DFT results

La2WN3 [Immm, no. 71] was studied in r2SCAN, where its crystal density equals 8.77 g cm⁻³, its formation energy with respect to competing phases equals 55 meV atom⁻¹, its cohesive energy of the solid equals 6.33 eV per atom and its density of states at the Fermi energy equals 0.38 per eV per atom. ThW2SiC [Cmcm, no. 63] was studied in derived from Eliashberg theory (on r2SCAN's linear response, with PBEsol's spin-orbit correction), where its depairing current density Jd of the defect-free crystal equals 2 MA/cm². Within HSE06, Hg3TeS2 [Fdd2, no. 43] (remark: without spin-orbit coupling) is found to have a computed energy gap of 0.1 eV. Within HSE06, Ca2YW2O8(AsO4) [I41/a, no. 88] is found to have a computed energy gap of 5.5 eV. Fe8Si [I4/mmm] was studied in r2SCAN, where its V/N equals 12 Å^3/atom. Dy3CrO6 [R-3, no. 148] was studied in HSE06 (remark: 4f levels left out), where its computed energy gap equals 4.8 eV. Within r2SCAN, Y4CI5 [C2/m] is found to have a spectral width of the transparent region above the lowest plasmon frequency of 0.00 eV, a hyperbolic bandwidth of 0.49 eV, a chroma C* of 12, a L* of 54, an a* of 6 and a CIE b* of 10. Within r2SCAN, the (010) surface of Fe3Pd5 [Cmmm] is found to have an E_surf of 1.9 J/m2. Within PBEsol, with HSE06's band energies, CdZnTe2 [I-42d] is found to have an acoustic-phonon share of the inverse hole mobility 1/μh (nearest 5%) of 10 %, a τm (holes) of 35 fs, a μp ∥ c (uniaxial crystal) of 120 cm²/(V s), a hole mobility along the highest-mobility axis (full matrix elements) of 120 cm²/(V s), a magnitude of the thermoelectric power α for hole doping of 10¹⁸ cm⁻³ within that model of 440 uV/K and a hole DOS effective mass from the HSE06 band structure of 0.68 m_e. the (015) CaIrIn4 surface [Pmma, no. 51] was studied in r2SCAN, where its WF equals 3.7 eV. Within r2SCAN, the (001) VMn2B4 surface [Immm, no. 71] is found to have an E_surf of 2.4 J/m2. Co9Ge4B2 [I-42m, no. 121] was studied in r2SCAN, where its crystal density equals 8.73 g cm⁻³, its formation energy with respect to competing phases equals 25 meV atom⁻¹, its cohesive energy of the solid equals 4.80 eV per atom and its density of states at the Fermi energy equals 0.40 per eV per atom. Within strained cells' stresses (r2SCAN+rVV10), Cd2ZnSe2S [Cmc21, no. 36] is found to have a longitudinal modulus used as AMSET input of 87 GPa. Within a fit to the RPA's screening (on r2SCAN's bands), wurtz-stannite Ag2CdGeS4 is found to have a screening parameter μ of 1.25 Å⁻¹. Within r2SCAN, sinhalite (MgAlO(BO3)) (remark: without LO-TO splitting) is found to have a highest Γ-point phonon frequency of 1499 cm^-1. Within G0W0@r2SCAN, calcium fluoride [Fm-3m, no. 225] is found to have a computed minimum direct band gap (G0W0+SOC) of 11.92 eV and a computed Eg,dir − Eg (G0W0+SOC) of 0.29 eV. Ge2SbTe4 [C2/m, no. 12] was studied in r2SCAN+rVV10, from the optical spectrum, where its plasma frequency of the Drude term equals 3.02 eV. Within HSE06, BaGa2Se4 [Cccm, no. 66] is found to have a computed minimum direct band gap of 2.92 eV. LaGaTeO6 [P312, no. 149] was studied in r2SCAN, of the electrons alone, at long wavelengths, where its optical birefringence equals 0.041 and its refractive index equals 1.913. Al2WO6 [P42/mnm, no. 136] was studied in Boltzmann equation in the hybrid HSE06, where its off-diagonal share of the lattice thermal conductivity at 300 K in an HSE06 BTE calculation equals 4.86 %, its highest-to-lowest directional ratio of lattice thermal conductivity κl at 300 K obtained by solving the BTE with HSE06 equals 1.21, its min. principal κL (300 K, BTE, HSE06) equals 11.19 W/m-K, its phonon ⟨Γ/ω⟩ at 300 K (HSE06, BTE) equals 1.61 %, its average lattice thermal conductivity at 300 K from the Boltzmann transport equation (HSE06) equals 12.77 W/m-K and its average lattice thermal conductivity at 300 K for a grain size of 20 nm (HSE06) equals 4.88 W/m-K. YNiGeSi [Cmcm] was studied in r2SCAN, where its principal plasma energy ratio ħω_p,mid/ħω_p,max equals 0.96, its solar absorptance αs (flat surface) equals 46 %, its visible light transmittance of a film 10 nm thick equals 25 %, its Q_LSP (−ε′/ε″) at 633 nm equals 0.00, its R at 633 nm equals 49 % and its 633 nm reflectivity contrast between light polarizations equals 6 points. Within r2SCAN+rVV10, HgIn4As4Se [R3m, no. 160] is found to have an E_form of -0.3 eV per atom. Within r2SCAN+rVV10, SrCu2O2 [I41/amd, no. 141] is found to have a compression modulus of 87 GPa. laitakarite (Bi4Se3) [R-3m, no. 166] was studied in r2SCAN+D4, where its magnetization M equals 0.0 μB per atom.